Simulation summary

Compound, Symmetry, Case, Functional, Remark, Result, experiment
CaF2-type NiSi₂, -, -, GGA-PBE, -, density of states within about 0.2 eV of the Fermi level 0.304 states/eV per atom; mean Fermi velocity 6.861 10⁵ m/s, -
Al₂CuNi, P4/mmm, -, DFT-LDA, -, density of states within about 0.2 eV of the Fermi level 0.237 states/eV per atom; mean Fermi velocity 9.060 10⁵ m/s, -
Sr2RuNbO6, I4/m, -1.6% biaxial strain in the (001) plane, GGA-PBE, -, density of states within about 0.2 eV of the Fermi level 0.309 states/eV per atom; spin polarisation near the Fermi level -84.43 %; largest spin moment on one atom 0.794 μB, -
Sn₂Cu₃Ni₃, Pm, [100] axis strained uniaxially by -2%, r²SCAN, -, "density of states within about 0.2 eV of the Fermi level 0.446 states/eV per atom; energy relative to the unstrained cell 1.453 meV/atom; uniaxial stress, positive in tension -1.861 GPa", -
L10 FeNi, P4/mmm, -, GGA-PBE, -, density of states within about 0.2 eV of the Fermi level 0.613 states/eV per atom; mean Fermi velocity 4.588 10⁵ m/s; spin polarisation near the Fermi level -32.36 %; largest spin moment on one atom 2.589 μB, "Fe0.5Ni0.5 (alloy, Fm-3m): ordered moment = 2.54 μB (single crystal, for Fe, 300 K, disordered, neutron scattering)"
merenskyite (PdTe₂), -, under 1.5 GPa pressure, GGA-PBEsol, -, density of states within about 0.2 eV of the Fermi level 0.492 states/eV per atom, -
ZrSeTe, P6̄m2, same cell size and shape as MoSeTe, MS2, -, density of states within about 0.2 eV of the Fermi level 0.739 states/eV per atom, -
RhCd2, P4/mmm, -, WC, -, density of states within about 0.2 eV of the Fermi level 0.355 states/eV per atom; mean Fermi velocity 7.491 10⁵ m/s; shear modulus (Hill average) 48.59 GPa; Young's modulus (Hill average) 126.6 GPa; elastic constant C11 190.9 GPa; elastic constant C12 35.19 GPa, -
BiAlCo₂, P2₁, [010] axis strained uniaxially by +1%, GGA-PBE, doubtful, density of states within about 0.2 eV of the Fermi level 0.602 states/eV per atom, -
Be2Ge, Fm-3m, +2.25% biaxial strain in the (110) plane, LDA (VWN), -, density of states within about 0.2 eV of the Fermi level 0.091 states/eV per atom, -
ZrYCl₂, -, "free-standing 2D crystal, under an in-plane biaxial strain of +3.6%", DFT-LDA, -, density of states within about 0.2 eV of the Fermi level 0.971 states/eV per atom, -
hcp Ti, -, -, RPBE, -, density of states within about 0.2 eV of the Fermi level 1.028 states/eV per atom; mean Fermi velocity 2.833 10⁵ m/s, -